Calculated properties

Q: What does rev-vdW-DF2 give for CH3CH2CH2_ads → CH3CHCH2_ads + H_ads on aluminum-terminated NiAl(100) (remark: this method missed its lab check; the barrier may be too low, as DFT didn't follow the whole path)?
A: The E_a from the adsorbed reactant is 0.91 eV.

Task: estimate the r²SCAN+rVV10//rev-vdW-DF2 result for CCHCH2CHC* → CCHCHCHC* + H* on Pt(111) (remark: the same calculation in rev-vdW-DF2 missed its lab check).
Answer: E_a from the adsorbed reactant 1.22 eV

Task: estimate the optB88-vdW//rev-vdW-DF2 result for the reaction Ru(cymene)(tmm)* → Ru(cyclo[C(C(CH3)2)CHCHC(CH3)CHCH])(tmm)* + H* on Ru(0001) precovered with 7.5 CO per nm² (1.59 nm² cell, cymene: p-cymene, tmm: trimethylenemethane) (remark: the same calculation in rev-vdW-DF2 missed its lab check on clean surfaces' barriers; the barrier may be far too high, as the path may not begin at the reactant's lowest pose).
Answer: E_a from the adsorbed reactant 1.10 eV and E_TS(covered) − E_TS(clean), both relative to the gas phase 0.71 eV

Q: What does rev-vdW-DF2 give for the reaction Ru(acac)3* → Ru(CH3C(O)CC(CH3)O)(acac)2* + H* on Al-terminated RuAl(100) precovered with 4.3 C2H5 per nm² (1.61 nm² cell, acac: acetylacetonate) (remark: this method missed its lab check on clean surfaces' barriers)?
A: The E_a from the adsorbed reactant is 2.29 eV, the transition-state energy referenced to the vapour-phase reactant is 1.50 eV and the E_TS(covered) − E_TS(clean), both relative to the gas phase is 3.01 eV.